Calculated properties

SiMe3(NMe2) adsorbed on dried amorphous SiO2, with strained, exposed Si and 1.4 free OH per nm², coverage 0.69 × 10¹⁴ cm⁻², molecular state
functional: r²SCAN+rVV10
remark: this method missed its lab check; one small patch, and a learned potential made the glass; the surface is metastable, as it has a lower form
adsorption energy (negative if bound): -1.85 eV

Ta(NtBu)(NEt2)3 adsorbed on hydroxylated α-Al2O3(0001), with 15.3 bridging OH per nm², coverage 0.73 × 10¹⁴ cm⁻², molecular state
functional: HSE06-D3//r²SCAN+rVV10
remark: not checked against measurements
adsorption energy (negative if bound): -1.41 eV

H₂ on H-terminated Si(111), all top-layer Si dangling bonds capped by H, coverage 0.87 × 10¹⁴ cm⁻², molecular state
functional: rev-vdW-DF2//r²SCAN+rVV10
remark: not checked against measurements
adsorption energy (negative if bound): -0.04 eV